Relaxed structures from a DFT study of an ordered monolayer of the aminosilane C14H16F17NSi (O-H* + R-SiMe2(NMe2) → O-SiMe2R* + HNMe2, R = 1H,1H,2H,2H-perfluorodecyl) on 4H-SiC(0001), with one OH on each top Si atom

They can include metastable forms, forms that only their symmetry keeps from distorting, and reference structures, such as a clean host or a free molecule. Many lattices were held, and may come from another functional. Learned potentials proposed many of the starting structures, and made any amorphous part.

A slab (28 C, 17 F, 17 H, 4 O and 17 Si atoms), relaxed in rev-vdW-DF2 with the first 12 atoms held:
83
Lattice="-5.3259 3.0749 0 0 -6.1498 0 0 0 48" pbc="T T F"
H 0 -3.075 1
H -2.663 -1.537 1
H 0 0 1
H -2.663 1.538 1
C 0 -3.075 2.098
C -2.663 -1.537 2.098
C 0 0 2.098
C -2.663 1.537 2.098
Si -1.775 -3.075 2.729
Si -4.438 -1.537 2.729
Si -1.775 0 2.729
Si -4.438 1.537 2.729
C -1.775 -3.075 4.627
C -4.439 -1.538 4.628
C -1.776 -0.001 4.622
C -4.437 1.538 4.623
Si -2.663 -1.536 5.261
Si -5.325 0.003 5.258
Si -0.003 -0.002 5.257
Si -2.662 1.535 5.258
C -5.323 0.007 7.147
C -0.006 -0.004 7.147
C -2.659 1.534 7.149
C -2.664 -1.536 7.157
Si -0.877 -4.604 7.783
Si -3.556 -3.08 7.773
Si -0.889 -1.543 7.803
Si -3.555 0.002 7.798
C -0.865 -4.596 9.67
C -3.563 -3.083 9.657
C -0.897 -1.547 9.721
C -3.555 0.01 9.711
Si -2.642 -4.594 10.258
Si -2.69 -1.543 10.283
Si -0.009 0 10.283
Si -5.32 0.005 10.391
O -2.558 -4.444 11.91
O -2.845 -1.58 11.944
O -5.323 -0.025 12.044
O -0.071 0.015 11.954
H -1.859 -5.021 12.292
H -4.695 -2.477 12.322
H -2.447 -2.402 12.314
Si -5.216 0.141 13.714
H -1.516 -1.067 13.883
H -3.599 2.013 13.986
H -2.791 0.423 14.063
H -2.305 -2.606 14.345
H -4.418 -2.193 14.333
C -3.688 0.985 14.345
H -0.854 -5.126 14.441
C -1.373 -2.023 14.397
C -5.235 -1.522 14.639
H -3.74 1.003 15.442
H -1.191 -1.808 15.46
C -5.109 -1.257 16.159
H -4.062 -1.055 16.444
H -0.379 -3.463 16.481
F -1.589 0.36 16.69
F -4.851 2.586 16.669
C -0.259 -5.507 16.981
C -0.176 -5.33 18.527
F -0.908 -1.451 18.697
F -0.645 -4.09 18.859
F -4.184 -2.328 18.896
C -1.008 -0.244 19.329
F -2.32 0.144 19.328
C -0.554 -0.434 20.816
F -4.695 1.961 20.83
F -2.059 -2.283 20.948
F -0.366 -5.351 21.374
C -1.598 -1.228 21.681
F -2.644 -0.4 21.978
F -0.189 -2.835 22.75
C -1.018 -1.785 23.026
F -3.078 -2.965 23.336
F -0.295 -0.803 23.637
C -2.123 -2.273 24.023
F -2.7 -1.187 24.612
F -1.242 -4.415 24.677
C -1.598 -3.207 25.161
F -0.532 -2.649 25.781
F -2.586 -3.385 26.068

A slab (28 C, 17 F, 17 H, 4 O and 17 Si atoms), relaxed in rev-vdW-DF2 with the first 12 atoms held:
83
Lattice="-5.3259 3.0749 0 0 -6.1498 0 0 0 48" pbc="T T F"
H 0 -3.075 1
H -2.663 -1.537 1
H 0 0 1
H -2.663 1.538 1
C 0 -3.075 2.098
C -2.663 -1.537 2.098
C 0 0 2.098
C -2.663 1.537 2.098
Si -1.775 -3.075 2.729
Si -4.438 -1.537 2.729
Si -1.775 0 2.729
Si -4.438 1.537 2.729
C -1.775 -3.074 4.628
C -4.438 -1.539 4.624
C -1.776 0.001 4.623
C -4.438 1.537 4.627
Si -2.663 -1.535 5.259
Si -5.324 -0.002 5.258
Si -0.003 0 5.258
Si -2.662 1.537 5.261
C -5.323 -0.005 7.148
C -0.005 -0.002 7.149
C -2.661 -4.61 7.156
C -2.662 -1.531 7.151
Si -0.883 -4.61 7.797
Si -3.555 -3.068 7.776
Si -0.883 -1.549 7.789
Si -3.555 0.005 7.799
C -0.876 -4.615 9.707
C -3.556 -3.061 9.664
C -0.881 -1.562 9.683
C -3.555 0.014 9.713
Si -2.654 -4.587 10.276
Si -2.661 -1.527 10.276
Si -5.322 3.053 10.282
Si -5.322 -0.014 10.387
O -2.593 -4.443 11.935
O -2.639 -1.464 11.941
O -5.25 2.94 11.947
O -0.001 -3.112 12.04
H -2.483 -2.351 12.332
H -0.789 -0.425 12.319
H -3.494 1.74 12.326
Si -5.293 -0.103 13.714
H -2.867 0.319 13.867
H -4.546 -2.467 14.136
H -2.41 -2.847 14.197
H -1.57 -1.273 14.222
H -3.764 1.82 14.251
H -0.957 -5.333 14.399
C -3.755 0.728 14.362
C -1.473 -2.338 14.463
C -5.298 -1.796 14.566
H -3.672 0.537 15.44
H -1.388 -2.401 15.559
C -5.056 -1.615 16.086
H -3.979 -1.539 16.31
H -0.203 -3.776 16.481
F -4.964 2.209 16.544
F -1.631 0.13 16.639
C -0.277 -5.842 16.897
C -0.146 -5.707 18.444
F -0.971 -1.8 18.59
F -0.545 -4.454 18.819
F -4.15 -2.777 18.777
C -1.011 -0.601 19.243
F -2.306 -0.16 19.27
C -0.544 -0.834 20.72
F -4.695 1.543 20.704
F -2.065 -2.674 20.84
F -0.332 -5.767 21.302
C -1.588 -1.633 21.582
F -2.625 -0.802 21.899
F -0.169 -3.256 22.612
C -0.996 -2.211 22.913
F -3.032 -3.429 23.237
F -0.268 -1.237 23.532
C -2.086 -2.718 23.917
F -2.68 -1.644 24.511
F -1.168 -4.847 24.563
C -1.532 -3.643 25.051
F -0.464 -3.07 25.654
F -2.504 -3.83 25.973

A slab (28 C, 17 F, 17 H, 4 O and 17 Si atoms), relaxed in rev-vdW-DF2 with the first 12 atoms held:
83
Lattice="-5.3259 3.0749 0 0 -6.1498 0 0 0 48" pbc="T T F"
H 0 -3.075 1
H -2.663 -1.537 1
H 0 0 1
H -2.663 1.538 1
C 0 -3.075 2.098
C -2.663 -1.537 2.098
C 0 0 2.098
C -2.663 1.537 2.098
Si -1.775 -3.075 2.729
Si -4.438 -1.537 2.729
Si -1.775 0 2.729
Si -4.438 1.537 2.729
C -1.775 -3.075 4.627
C -4.438 -1.537 4.625
C -1.776 0 4.623
C -4.438 1.539 4.626
Si -2.662 -1.536 5.26
Si -5.325 0 5.256
Si -0.003 0.002 5.257
Si -2.662 1.536 5.261
C -5.322 0.002 7.145
C -0.007 0.004 7.148
C -2.661 -1.537 7.153
C -2.662 1.535 7.156
Si -0.883 -4.6 7.795
Si -3.558 -3.075 7.776
Si -0.881 -1.543 7.791
Si -3.555 -0.003 7.797
C -0.886 -4.586 9.704
C -3.573 -3.075 9.664
C -0.88 -1.546 9.687
C -3.557 -0.004 9.707
Si -2.677 -4.599 10.263
Si -2.664 -1.551 10.277
Si -0.024 0.012 10.283
Si -5.321 0.012 10.394
O -0.144 -6.054 11.949
O -2.743 -4.472 11.924
O -2.667 -1.593 11.927
O -0.001 -2.97 12.059
H -2.731 -2.515 12.267
H -0.059 -0.784 12.372
H -2.098 1.091 12.373
Si -5.284 -0.124 13.726
H -2.848 -0.603 14
H -2.407 -3.562 14.121
H -1.533 -5.121 14.169
H -3.827 -2.076 14.177
H -0.731 -0.844 14.287
C -1.472 -4.052 14.413
C -3.783 -1.004 14.402
H -4.304 2.03 14.468
C -5.276 1.544 14.644
H -1.408 -3.998 15.508
H -3.776 -0.899 15.499
C -0.152 -1.752 16.163
H -1.223 -1.853 16.407
H -4.978 0.411 16.528
F -0.177 -5.565 16.576
F -3.558 -3.557 16.787
C -4.929 2.469 16.981
C -5.156 2.366 18.518
F -4.24 -1.571 18.672
F -1.168 -0.524 18.759
F -4.819 1.108 18.935
C -4.32 -2.749 19.36
F -3.056 -3.244 19.522
F -0.711 -4.751 20.617
C -4.921 -2.448 20.774
F -3.277 -0.728 21.024
F -5.276 2.518 21.352
C -3.923 -1.7 21.732
F -3.003 -2.596 22.197
F -5.319 0.065 22.528
C -4.631 -1.031 22.961
F -0.188 -4.997 23.497
F -2.552 0.008 23.529
C -3.646 -0.583 24.091
F -4.462 1.638 24.535
F -3.243 -1.68 24.793
C -4.258 0.434 25.108
F -0.108 -3.104 25.594
F -3.395 0.592 26.138

A slab (32 C, 17 F, 19 H, 5 O and 21 Si atoms), relaxed in rev-vdW-DF2 with the first 15 atoms held:
94
Lattice="-5.3259 -6.1498 0 2.663 -4.6124 0 0 0 48" pbc="T T F"
H -2.663 -7.687 1
H 0 -6.149 1
H -2.663 -4.612 1
H 0 -3.075 1
H 0 0 1
C -2.663 -7.687 2.098
C 0 -6.15 2.098
C -2.663 -4.612 2.098
C 0 -3.075 2.098
C 0 0 2.098
Si -1.775 -9.225 2.729
Si -1.775 -6.15 2.729
Si 0.888 -4.612 2.729
Si -1.775 -3.075 2.729
Si 0.888 -1.538 2.729
C -1.776 -9.223 4.625
C -4.437 -7.685 4.625
C -1.776 -6.149 4.625
C 0.89 -4.614 4.625
C -1.775 -3.077 4.625
Si -2.663 -7.686 5.261
Si -0.001 -6.153 5.257
Si -5.323 -6.147 5.262
Si -2.666 -4.613 5.262
Si 0.004 -3.076 5.255
C -0.002 -6.154 7.146
C 0.006 -3.075 7.142
C -2.662 -7.686 7.153
C -5.322 -6.145 7.156
C -2.668 -4.614 7.156
Si -3.547 -9.217 7.799
Si -0.894 -7.687 7.802
Si -3.546 -6.158 7.807
Si -0.887 -4.611 7.774
Si -0.886 -1.539 7.774
C -3.544 -9.211 9.703
C -0.891 -7.684 9.711
C -3.541 -6.161 9.722
C -0.884 -4.608 9.661
C -0.88 -1.538 9.662
Si -5.325 -6.148 10.288
Si 0.018 -6.136 10.272
Si -2.646 -4.61 10.287
Si 0.003 -3.07 10.283
Si -2.653 -7.691 10.405
O -5.281 -6.1 11.947
O 0.174 -6.053 11.931
O 0.056 -3.099 11.944
O -2.498 -4.632 11.951
O -2.577 -7.702 12.058
H 1.813 -4.451 12.34
H -0.586 -5.605 12.361
H -3.335 -4.849 12.414
H -0.759 -2.792 12.394
Si -2.633 -7.78 13.732
H -4.416 -5.544 13.945
H 0.18 -1.267 13.894
H -0.564 -6.633 14.029
H -1.808 -5.377 14.021
C -1.563 -6.37 14.417
C 0.966 -1.792 14.444
C -1.697 -9.214 14.495
H 0.708 -2.861 14.477
H -3.307 -4.335 14.663
H -2.148 -9.404 15.484
H -4.355 -7.577 15.486
F 0.611 -5.156 15.492
C -1.438 -6.31 15.947
F -1.139 -3.961 16.166
C -0.496 -5.179 16.329
H -1.037 -7.253 16.35
H -2.401 -6.113 16.451
F 2.336 -4.612 17.381
F 0.847 -2.98 17.655
C 0.071 -5.237 17.782
F 0.561 -6.498 17.993
C 1.226 -4.22 18.084
F -0.955 -5.014 18.666
F -2.221 -8.466 18.929
F -3.964 -5.827 19.378
C 1.651 -4.102 19.591
C -2.271 -9.555 19.757
F 1.72 -5.349 20.14
F 0.709 -3.376 20.262
F -0.097 -7.779 20.458
C -1.956 -9.076 21.217
F -2.335 -5.158 21.344
C -3.121 -4.05 21.433
F -2.746 -8.002 21.509
F -2.255 -10.092 22.081
C -2.805 -3.381 22.811
F -0.748 -6.795 22.933
F -1.467 -3.196 22.898
F -3.199 -4.178 23.831

A slab (32 C, 17 F, 19 H, 5 O and 21 Si atoms), relaxed in rev-vdW-DF2 with the first 15 atoms held:
94
Lattice="-5.3259 -6.1498 0 2.663 -4.6124 0 0 0 48" pbc="T T F"
H -2.663 -7.687 1
H 0 -6.149 1
H -2.663 -4.612 1
H 0 -3.075 1
H 0 0 1
C -2.663 -7.687 2.098
C 0 -6.15 2.098
C -2.663 -4.612 2.098
C 0 -3.075 2.098
C 0 0 2.098
Si -1.775 -9.225 2.729
Si -1.775 -6.15 2.729
Si 0.888 -4.612 2.729
Si -1.775 -3.075 2.729
Si 0.888 -1.538 2.729
C -1.774 -9.227 4.624
C -1.774 -6.152 4.624
C 0.886 -4.61 4.624
C -1.775 -3.072 4.626
C 0.885 -1.537 4.625
Si -2.665 -7.691 5.254
Si 0.001 -6.146 5.263
Si -2.659 -4.613 5.255
Si 2.659 -4.612 5.261
Si -0.001 -3.074 5.263
C -2.668 -7.693 7.141
C -2.657 -4.612 7.142
C 0.001 -6.143 7.157
C 2.655 -4.613 7.155
C -0.001 -3.074 7.158
Si -0.89 -7.688 7.769
Si -3.551 -6.149 7.767
Si -0.886 -4.604 7.809
Si 1.769 -3.074 7.804
Si -0.886 -1.544 7.806
C -0.886 -7.689 9.649
C -3.546 -6.149 9.649
C -0.883 -4.6 9.725
C 1.773 -3.074 9.721
C -0.882 -1.547 9.718
Si -2.645 -7.671 10.268
Si -5.304 -6.157 10.276
Si -0.001 -6.161 10.294
Si -2.671 -4.61 10.285
Si 0.008 -3.075 10.412
O -2.482 -7.579 11.936
O -5.106 -6.221 11.94
O -2.704 -4.629 11.941
O 0.035 -6.216 11.95
O 0.093 -3.072 12.061
H -0.812 -6.576 12.307
H -3.605 -4.591 12.326
H -3.264 -7.167 12.366
H 2.089 -4.966 12.438
Si 0.064 -2.981 13.737
H -2.73 -9.513 13.872
H 1.049 -5.727 13.925
H -0.807 -5.335 13.999
H -2.031 -4.091 14.006
C -3.52 -9.014 14.44
C -1.044 -4.351 14.418
H -3.252 -7.949 14.51
C -0.714 -1.443 14.454
H 0.01 -0.626 14.525
F -3.151 -5.683 15.451
H 1.816 -3.256 15.471
H -1.016 -1.673 15.49
C -1.165 -4.443 15.946
F -1.367 -6.805 16.159
C -2.062 -5.616 16.31
H -1.608 -3.526 16.366
H -0.197 -4.608 16.452
F -4.866 -6.362 17.292
F -3.294 -7.882 17.699
C -2.662 -5.577 17.751
F -3.224 -4.342 17.932
C -3.764 -6.65 18.054
F -1.643 -5.728 18.658
F -0.259 -2.456 18.933
F 1.38 -5.118 19.24
C -4.24 -6.725 19.551
C -0.291 -1.325 19.702
F -4.383 -5.462 20.047
F -3.295 -7.383 20.286
F -2.497 -3.02 20.365
C -0.645 -1.738 21.173
F -0.261 -5.646 21.264
C 0.515 -6.761 21.356
F 0.144 -2.79 21.538
F -0.384 -0.682 22.001
C 0.171 -7.443 22.721
F -1.171 -7.588 22.8
F -1.922 -4.049 22.823
F 0.587 -6.675 23.755

A slab (32 C, 17 F, 19 H, 5 O and 21 Si atoms), relaxed in rev-vdW-DF2 with the first 15 atoms held:
94
Lattice="-5.3259 -6.1498 0 2.663 -4.6124 0 0 0 48" pbc="T T F"
H -2.663 -7.687 1
H 0 -6.149 1
H -2.663 -4.612 1
H 0 -3.075 1
H 0 0 1
C -2.663 -7.687 2.098
C 0 -6.15 2.098
C -2.663 -4.612 2.098
C 0 -3.075 2.098
C 0 0 2.098
Si -1.775 -9.225 2.729
Si -1.775 -6.15 2.729
Si 0.888 -4.612 2.729
Si -1.775 -3.075 2.729
Si 0.888 -1.538 2.729
C -1.775 -9.223 4.625
C -1.777 -6.148 4.624
C 0.888 -4.615 4.625
C -1.777 -3.074 4.625
C 0.889 -1.539 4.625
Si -2.662 -7.685 5.262
Si -5.324 -6.15 5.255
Si -0.004 -6.151 5.262
Si -2.664 -4.611 5.26
Si -0.001 -3.078 5.257
C -5.322 -6.149 7.143
C -0.003 -3.078 7.146
C -2.661 -7.683 7.157
C -0.007 -6.151 7.156
C -2.664 -4.611 7.152
Si -0.885 -7.696 7.806
Si -3.549 -6.141 7.799
Si -0.896 -4.612 7.802
Si 1.775 -3.076 7.775
Si -0.889 -1.536 7.774
C -3.545 -9.223 9.664
C -0.879 -7.699 9.72
C -3.546 -6.136 9.705
C -0.893 -4.608 9.712
C -0.886 -1.532 9.662
Si -2.663 -10.757 10.284
Si -2.662 -7.684 10.287
Si 0.015 -6.149 10.286
Si 0.016 -3.061 10.273
Si -2.654 -4.616 10.406
O -2.608 -7.63 11.948
O -5.278 -6.176 11.945
O 0.172 -2.982 11.932
O 0.147 -6.18 11.951
O -2.579 -4.624 12.06
H -3.499 -7.508 12.345
H -0.69 -6.435 12.395
H 1.897 -4.326 12.393
H -0.589 -2.538 12.362
Si -2.642 -4.689 13.736
H -2.496 -8.957 13.867
H -1.807 -7.078 14.015
H -1.809 -2.285 14.01
H -0.569 -3.546 14.067
C -1.711 -9.465 14.433
C -1.577 -3.274 14.425
C -1.721 -6.118 14.529
H -4.62 -5.925 14.473
H -0.661 -5.871 14.675
H -1.723 -9.091 15.47
H -2.168 -6.259 15.53
F 0.654 -2.2 15.633
F 1.593 -5.466 16.047
C -1.497 -3.193 15.957
H -1.139 -4.14 16.389
H -2.47 -2.957 16.425
C -0.528 -2.093 16.354
F -4.214 -6.192 17.436
F -3.064 -8.069 17.753
C -0.116 -2.057 17.859
C -4.16 -7.352 18.157
F 0.132 -3.337 18.282
F -1.167 -1.561 18.587
F -1.997 -5.765 18.983
C -3.959 -6.967 19.665
F -1.731 -7.695 20.046
C -2.476 -6.558 19.99
F -4.788 -5.925 19.968
F 1.039 -1.887 20.446
F 0.065 -5.823 20.957
F -2.598 -4.471 21.112
C -2.305 -5.779 21.343
C -0.864 -5.852 21.957
F -3.187 -6.273 22.263
F -0.397 -3.511 22.29
F -0.741 -7.016 22.654
C -0.525 -4.685 22.941
F 0.648 -4.964 23.554
F -1.492 -4.569 23.882

A slab (36 C, 17 F, 21 H, 6 O and 25 Si atoms), relaxed in rev-vdW-DF2 with the first 18 atoms held:
105
Lattice="-5.3259 6.1498 0 -5.3259 -3.0749 0 0 0 48" pbc="T T F"
H -2.663 -1.537 1
H -5.326 0 1
H 0 0 1
H -7.989 1.538 1
H -2.663 1.538 1
H -5.326 3.075 1
C -2.663 -1.538 2.098
C -5.326 0 2.098
C 0 0 2.098
C -7.989 1.537 2.098
C -2.663 1.537 2.098
C -5.326 3.075 2.098
Si -4.438 -1.538 2.729
Si -7.101 0 2.729
Si -1.775 0 2.729
Si -4.438 1.537 2.729
Si -7.101 3.075 2.729
Si -4.438 4.612 2.729
C -4.438 -1.538 4.623
C -7.1 0 4.625
C -1.777 0.003 4.622
C -4.438 1.536 4.627
C -7.101 3.074 4.627
C -4.439 4.612 4.625
Si -2.662 -1.534 5.254
Si -5.325 -0.003 5.262
Si -0.003 0.001 5.256
Si -7.99 1.534 5.26
Si -2.663 1.54 5.262
Si -5.323 3.074 5.261
C -2.662 -1.53 7.14
C -0.005 0 7.145
C -5.324 -0.005 7.155
C -7.992 1.532 7.151
C -2.662 1.542 7.155
C -5.322 3.071 7.154
Si -6.218 -1.54 7.802
Si -3.546 0.008 7.796
Si -6.215 1.533 7.785
Si -8.876 3.082 7.766
Si -3.55 3.07 7.814
Si -6.214 4.607 7.781
C -8.87 3.091 9.645
C -6.216 -1.549 9.714
C -3.544 0.018 9.695
C -6.213 1.529 9.676
C -3.545 3.071 9.738
C -6.21 4.602 9.68
Si -2.657 -1.525 10.278
Si -5.326 -0.009 10.294
Si -7.983 1.562 10.283
Si -10.628 3.059 10.266
Si -5.329 3.061 10.316
Si -2.652 1.536 10.4
O -7.927 1.727 11.935
O -10.42 2.974 11.921
O -7.873 4.655 11.948
O -5.335 -0.066 11.956
O -2.641 1.506 12.046
O -5.347 2.986 11.989
H -8.771 2.104 12.288
H -6.274 2.938 12.325
H -3.411 -1.353 12.392
H -5.199 0.814 12.367
H -5.879 5.755 12.428
H -7.41 0.831 13.654
Si -2.547 1.492 13.717
H -5.534 -2.398 14.207
H -1.351 -0.716 14.176
H -4.394 -0.132 14.25
H -5.012 1.548 14.22
C -1.236 0.353 14.422
C -7.479 0.103 14.471
C -4.152 0.915 14.484
F -8.514 2.849 14.79
H -6.477 0.02 14.914
H -4.173 3.636 15.238
H -1.373 0.432 15.514
C -8.442 0.607 15.553
H -4.037 0.983 15.58
C -8.162 2.06 15.878
F -6.815 2.296 16.112
F -3.079 -1.318 16.432
H -3.027 3.094 16.483
F -4.937 5.557 16.906
C -8.914 2.591 17.133
C -8.583 4.068 17.549
F -5.391 -1.013 17.588
F -8.597 1.782 18.194
F -7.417 4.066 18.26
C -4.368 -1.393 18.417
F -3.011 0.586 18.375
F -5.385 1.606 18.587
C -3.852 -0.123 19.188
F -4.845 -2.286 19.331
C -5.006 0.838 19.651
F -6.074 0.09 20.056
F -5.347 3.931 20.071
F -3.155 -0.541 20.284
F -3.335 2.258 20.609
C -4.595 1.78 20.833
F -6.832 2.63 21.048
C -5.534 3.014 21.04
F -4.598 1.058 21.989
F -5.244 3.586 22.231

A slab (36 C, 17 F, 21 H, 6 O and 25 Si atoms), relaxed in rev-vdW-DF2 with the first 18 atoms held:
105
Lattice="-5.3259 6.1498 0 -5.3259 -3.0749 0 0 0 48" pbc="T T F"
H -2.663 -1.537 1
H -5.326 0 1
H 0 0 1
H -7.989 1.538 1
H -2.663 1.538 1
H -5.326 3.075 1
C -2.663 -1.538 2.098
C -5.326 0 2.098
C 0 0 2.098
C -7.989 1.537 2.098
C -2.663 1.537 2.098
C -5.326 3.075 2.098
Si -4.438 -1.538 2.729
Si -7.101 0 2.729
Si -1.775 0 2.729
Si -4.438 1.537 2.729
Si -7.101 3.075 2.729
Si -4.438 4.612 2.729
C -4.439 -1.538 4.623
C -7.099 -0.001 4.626
C -1.777 0.003 4.62
C -4.437 1.535 4.626
C -7.1 3.074 4.626
C -4.439 4.612 4.625
Si -2.663 -1.534 5.253
Si -5.324 -0.003 5.264
Si -0.004 0.002 5.254
Si -7.989 1.534 5.259
Si -2.663 1.538 5.262
Si -5.323 3.072 5.26
C -2.662 -1.53 7.138
C -0.007 0.001 7.142
C -5.323 -0.005 7.161
C -7.991 1.534 7.15
C -2.662 1.539 7.156
C -5.32 3.068 7.151
Si -6.22 -1.54 7.804
Si -3.544 0.006 7.802
Si -6.215 1.534 7.789
Si -8.879 3.083 7.76
Si -3.547 3.069 7.81
Si -6.213 4.605 7.774
C -8.88 3.093 9.638
C -6.219 -1.544 9.718
C -3.54 0.014 9.711
C -6.217 1.531 9.688
C -3.544 3.071 9.727
C -6.214 4.599 9.665
Si -2.662 -1.534 10.281
Si -5.325 0.001 10.3
Si -7.995 1.565 10.275
Si -5.332 3.069 10.312
Si -5.314 6.13 10.258
Si -2.655 1.539 10.408
O -7.988 1.765 11.924
O -10.501 2.918 11.916
O -2.664 -1.477 11.962
O -5.346 0.123 11.963
O -5.396 3.086 11.979
O -2.643 1.492 12.056
H -8.903 1.92 12.265
H -7.745 3.799 12.349
H -5.967 5.602 12.344
H -4.639 -0.399 12.401
H -5.476 2.179 12.353
H -7.331 0.751 13.669
Si -2.556 1.485 13.732
H -5.386 -1.955 13.967
H -3.708 3.617 14.06
H -0.972 -0.363 14.341
C -8.019 0.189 14.314
H -4.946 0.851 14.325
H -3.852 -0.572 14.383
C -0.982 0.736 14.416
C -3.929 0.512 14.566
F -6.725 2.572 15.073
H -0.955 0.966 15.496
F -8.893 2.586 15.565
H -3.782 0.654 15.653
C -7.717 0.52 15.779
C -7.677 2.032 15.93
H -6.737 0.129 16.103
H -3.155 3.204 16.473
F -6.58 4.683 16.571
F -3.338 -1.641 17.333
C -7.332 2.553 17.359
C -7.372 4.11 17.528
F -6.077 2.092 17.676
F -0.523 0.55 18.167
F -8.229 2.02 18.248
F -2.728 0.586 18.428
C -1.557 0.108 18.945
C -6.891 4.681 18.908
F -5.62 4.25 19.152
F -7.054 -0.204 19.36
F -7.711 4.221 19.899
F -4.998 -0.722 20.017
C -6.319 -0.828 20.328
C -1.381 0.726 20.376
F -0.402 0.052 21.046
F -2.555 0.593 21.062
F -5.993 1.18 21.544
C -6.554 -0.046 21.659
F -7.87 0.107 21.911
F -5.977 -0.695 22.697

A slab (36 C, 17 F, 21 H, 6 O and 25 Si atoms), relaxed in rev-vdW-DF2 with the first 18 atoms held:
105
Lattice="-5.3259 6.1498 0 -5.3259 -3.0749 0 0 0 48" pbc="T T F"
H -2.663 -1.537 1
H -5.326 0 1
H 0 0 1
H -7.989 1.538 1
H -2.663 1.538 1
H -5.326 3.075 1
C -2.663 -1.538 2.098
C -5.326 0 2.098
C 0 0 2.098
C -7.989 1.537 2.098
C -2.663 1.537 2.098
C -5.326 3.075 2.098
Si -4.438 -1.538 2.729
Si -7.101 0 2.729
Si -1.775 0 2.729
Si -4.438 1.537 2.729
Si -7.101 3.075 2.729
Si -4.438 4.612 2.729
C -4.439 -1.538 4.626
C -7.101 0.002 4.623
C -1.776 0.001 4.624
C -4.439 1.537 4.622
C -7.101 3.074 4.626
C -4.436 4.609 4.627
Si -2.661 -1.537 5.259
Si -5.328 0.002 5.258
Si -7.987 1.537 5.267
Si -2.664 1.542 5.253
Si -5.326 3.071 5.262
Si -5.326 6.145 5.257
C -2.66 -1.536 7.149
C -5.328 0.001 7.149
C -2.665 1.547 7.138
C -5.326 6.139 7.145
C -7.987 1.538 7.165
C -5.327 3.067 7.154
Si -6.215 -1.547 7.769
Si -3.547 0.01 7.771
Si -6.211 1.537 7.814
Si -8.879 3.081 7.79
Si -3.558 3.078 7.803
Si -6.209 4.599 7.798
C -6.211 -1.558 9.653
C -3.539 0.026 9.656
C -6.204 1.528 9.738
C -8.875 3.094 9.689
C -3.562 3.088 9.709
C -6.204 4.588 9.703
Si -2.655 -1.508 10.279
Si -5.304 -0.037 10.266
Si -7.989 1.556 10.315
Si -2.646 1.559 10.282
Si -5.321 6.136 10.293
Si -5.324 3.065 10.405
O -2.574 -1.366 11.93
O -5.137 -0.24 11.908
O -7.981 1.614 11.974
O -2.496 1.635 11.954
O -10.585 3 11.968
O -5.256 3.066 12.062
H -3.406 -0.984 12.303
H -5.891 -0.722 12.318
H -0.789 -0.391 12.345
H -8.779 2.063 12.333
H -3.117 2.273 12.364
H -6.357 0.824 13.704
Si -5.452 3.067 13.74
H -4.605 0.8 13.894
H -7.88 3.617 14.076
H -2.986 3.317 14.241
C -5.527 1.269 14.27
H -6.881 5.067 14.341
H -9.154 1.805 14.431
C -6.917 3.973 14.461
C -3.925 3.791 14.56
F -6.507 -1.249 15.146
F -4.317 -0.992 15.464
H -6.886 3.773 15.548
H -4.032 3.608 15.645
C -5.689 0.926 15.754
C -5.557 -0.579 15.915
H -6.67 1.236 16.15
H -4.909 1.387 16.386
F -10.413 2.886 16.476
F -1.811 0.035 17.302
C -5.714 -1.119 17.362
C -0.501 0.39 17.468
F -6.845 -0.581 17.919
F -5.74 3.79 17.866
F -4.634 -0.692 18.092
F -9.284 2.923 18.838
C -5.324 5.95 18.828
C -5.774 4.46 19.061
F -6.1 1.699 19.519
F -3.68 3.394 19.459
F -7.054 4.46 19.527
F -5.804 -2.513 19.853
C -4.867 3.679 20.071
F -3.628 0.846 20.289
C -5.503 2.336 20.57
C -4.485 1.334 21.208
F -4.626 4.475 21.154
F -6.451 2.616 21.509
F -5.173 0.302 21.745
F -3.778 1.945 22.188
